Simulation summary

Co segregated at the Σ3 (111)[1-10] symmetric tilt grain boundary in fcc Rh, solute on the Rh site 2.2 Å away from the interface plane, boundary area of 0.75 nm² per solute atom by DFT-r2SCAN (remark: this method missed its lab check) -> solute binding energy relative to a substitutional site in bulk Rh, negative if bound -0.06 eV